{"formula": "surface-hydroxylated m-HfO2(-111) (2.3 OH_t and 2.3 OH_br per nm²)", "case": "Cl atom (bonded to Si, and to Hf of the surface; Cl-Si 2.14 Å, Cl-surface Hf 2.99 Å) of intact adsorbed Si(nPr)Cl3, at a coverage of 0.76/nm²", "xc": "r2SCAN on r2SCAN+rVV10 geometries", "remark": "at best metastable, as a reacted form is lower", "net Bader charge of the chlorine atom in the ground state [e]": -0.74, "Cl Bader charge (core-hole state, incl. hole charge) [e]": -0.02, "screening electrons gained by the adsorbate with the core hole (Bader count, which overstates charge transfer)": 0.14}